Calculated properties

| crystal | space group | case | theory | result |
|---|---|---|---|---|
| Cs2HgGeS4 | C2 | on the lattice of Cs2HgSnS4 | DFT (PBEsol) | lowest optical-branch frequency at the BZ center (negative for an imaginary mode) 32.61 1/cm; ⟨ε_∞⟩ 5.163; orientationally averaged refractive index in the long-wavelength limit 2.272 |
| HfSc3In4 | I4/mmm | - | DFT (r2SCAN) | lowest optical-branch frequency at the BZ center (negative for an imaginary mode) 58.97 1/cm |
| BaSrBeAs2 | Cmc21 | - | PET-OMat-S (machine-learned potential) | lowest optical-branch frequency at the BZ center (negative for an imaginary mode) 43.69 1/cm |
| YMn2Ge2 | I4/mmm | - | HISS | lowest optical-branch frequency at the BZ center (negative for an imaginary mode) 124.0 1/cm |
| RbPdO6Br | P312 | - | r2SCAN+D3(BJ)-ATM | lowest optical-branch frequency at the BZ center (negative for an imaginary mode) 71.96 1/cm; ⟨ε_∞⟩ 4.451; orientationally averaged refractive index in the long-wavelength limit 2.110 |
| Al8P5Sb3 | Pm | on the lattice of Ga8P5Sb3 | DFT (r2SCAN) | lowest optical-branch frequency at the BZ center (negative for an imaginary mode) 46.51 1/cm |
| Ru2CuPtO8 | Immm | -1.5% biaxial strain in the (100) plane | DFT (r2SCAN) | lowest optical-branch frequency at the BZ center (negative for an imaginary mode) 35.77 1/cm |
| PN2F5 | Immm | - | rVV10 | lowest optical-branch frequency at the BZ center (negative for an imaginary mode) -412.2 1/cm |
| BaV2PdO8 | P-3 | +2% biaxial strain in the (11-20) plane | DFT (PBEsol) | lowest optical-branch frequency at the BZ center (negative for an imaginary mode) 57.32 1/cm; ⟨ε_∞⟩ 5.622; orientationally averaged refractive index in the long-wavelength limit 2.371 |
| MgAu5As | P4/mmm | on the lattice of MgPt5As | hybrid DFT (HSE06) | lowest optical-branch frequency at the BZ center (negative for an imaginary mode) 71.01 1/cm |
| SrZnInAl2 | Imm2 | - | PET-OMAD-S (machine-learned potential) | lowest optical-branch frequency at the BZ center (negative for an imaginary mode) 77.68 1/cm |
| BaSrPdAg | Amm2 | -2% biaxial strain in the (001) plane | hybrid DFT (HSE06) | lowest optical-branch frequency at the BZ center (negative for an imaginary mode) 61.34 1/cm |